Simulation summary

| formula | symmetry | system | functional | result |
|---|---|---|---|---|
| silica | P1 | Cd_Si defect (site 2 of 4), site fraction 1/8 | v2-sregTM | net magnetic moment of the simulation cell (spin only) 2 μ_B; maximum local spin moment 0.583 μ_B |
| Ag2IrF6 | P-31m | - | WC | electronic DOS in a window of about ±0.4 eV centered on the Fermi energy 0.638 states/eV per atom; degree of spin polarisation around E_F -41.40 %; maximum local spin moment 0.620 μ_B |